Calculated properties

Formula	Space group	Functional	Remark	Volume [Å³/atom]
HfMn$_{2}$Ga$_{4}$	Immm, No. 71	DFT-HSE06	doubtful	16.8